free-standing Hf0.5Zr0.5O2 slab (parent phase: polar orthorhombic Pca21, orientation: (001), cation layers: 6), polar axis c, Hf and Zr in alternate planes, with 2 × (O replaced by NH) on each face per 26 Å² cell, faces named by its polarization as cut by LDA on r²SCAN+rVV10 geometries (remark: not checked against measurements; the film left that phase as it relaxed, and what it became depends on the search; rough, as the bare film leaves this phase) => E(products) − E(reactants) per O replaced by NH when the bare slab reacts with NH3 and liberates H2O 0.779 eV
free-standing (110) slab of cubic (Fm-3m) ZrO2 with 8 cation layers, 2 H2O adsorbed on each surface per 36 Å² cell by r²SCAN on r²SCAN+rVV10 geometries (remark: the same calculation in r2SCAN+rVV10 missed its lab check; the film left that phase as it relaxed, and what it became depends on the search; rough, as the bare film leaves this phase) => average adsorption energy E_ads per H2O molecule, referenced to the clean slab (negative if favourable) -1.726 eV
free-standing HfO2 slab (parent phase: polar orthorhombic Pca21, orientation: (001), cation layers: 12), polar along c, F⁻ addition (positive face) paired with O-to-F exchange (negative face), 1 of each per cell, in-plane area 26 Å² by PBEsol on r²SCAN+rVV10 geometries (remark: not checked against measurements; rough, as the bare film leaves this phase) => formation energy per surface charge pair from the bare film and HF, with H2O as byproduct (negative values are favorable) -1.795 eV